Computed values

Pd₂ScLa [P4/mmm, tetragonal]
functional: r2SCAN+SOC
volume: 21 Å³/atom

KRb3Mg4Bi4 [I4mm]
functional: PBEsol0
transverse speed of sound in a polycrystal: 1.651 km/s
elastic Debye temperature: 167.8 K